Calculated properties

HfSTe2 (P2_1/m, No. 11); r²SCAN+D3(BJ) (remark: without LO-TO splitting); ω_max(Γ) 286 cm^-1
AlGaI6Sn (R3, No. 146), -0.5% uniaxial strain parallel to [1-100]; rVV10 (remark: without LO-TO splitting); ω_max(Γ) 348 cm^-1
AlLa3Mg2Y3Zn3 (Imm2, No. 44); PBEsol (remark: without LO-TO splitting); ω_max(Γ) 232 cm^-1
O3PdTe (P2_1/m, No. 11), under biaxial strain of +1% in the (001) plane; rVV10 (remark: without LO-TO splitting); ω_max(Γ) 623 cm^-1
CaIrSn (P4/nmm, No. 129); HSE06 (remark: without LO-TO splitting); ω_max(Γ) 208 cm^-1
LaNiSb (F-43m, No. 216); PET-OMAD-S (machine-learned potential) (remark: without LO-TO splitting); ω_max(Γ) 154 cm^-1
Al2As3Ga (P31m, No. 157); PET-MAD-S 1.6 (machine-learned potential) (remark: without LO-TO splitting); ω_max(Γ) 361 cm^-1
AlB4N5 (I-4m2); PET-MAD-S 1.6 (machine-learned potential) (remark: without LO-TO splitting); ω_max(Γ) 1194 cm^-1
Ca4ScSe6Y (C2/m, No. 12); PBEsol (remark: without LO-TO splitting); ω_max(Γ) 234 cm^-1
B1 lead monoselenide; LDA (remark: without LO-TO splitting); ω_max(Γ) 57 cm^-1; vs lab value: zone-centre TO phonon 5.4 meV (far-infrared reflection)
InNY3 (Pm-3m, No. 221), under biaxial strain of +0.75% in the (001) plane; r2SCAN (remark: without LO-TO splitting); ω_max(Γ) 411 cm^-1
B4GaN3P2 (Imm2, No. 44); PBEsol (remark: without LO-TO splitting); ω_max(Γ) 963 cm^-1
ordered Al0.4In0.2Ga0.4As (Cm, No. 8); r2SCAN (remark: without LO-TO splitting); ω_max(Γ) 361 cm^-1
Sc2Se3 (Pnma), +4.5% biaxial strain in the (001) plane; SevenNet-0 (machine-learned potential) (remark: without LO-TO splitting); ω_max(Γ) 236 cm^-1
CuHfSc2 (P4/mmm, No. 123), -0.5% uniaxial strain parallel to [001]; BEEF-vdW (remark: without LO-TO splitting); ω_max(Γ) 182 cm^-1
AgF6Fr2Ga (Fm-3m, No. 225), under biaxial strain of +0.75% in the (111) plane; HSE03 (remark: without LO-TO splitting); ω_max(Γ) 494 cm^-1